Computed values

compound; space group; theory; volume [Å³ per atom]
MnRh2Al; Fm-3m, #225; LAK; 14.2